Simulation summary

Calculations on an O atom (bonded to 1 Ga and 2 Zn; 1.89 Å from the defect) at an O vacancy (charge +2; the missing O was bonded to 2 Ga and 1 Zn; nearest metals Ga at 1.9 Å, Zn at 1.9 Å, Ga at 2.0 Å, Zn at 3.2 Å and Zn at 3.3 Å) in InGaZnO4 quenched into the amorphous state at 3 K ps⁻¹ with LAK on r2SCAN geometries (remark: such values missed their lab check; a learned potential made the glass; the sign means little, as η is near 1) yield a ¹⁷O quadrupolar coupling constant C_Q of 4.47 MHz.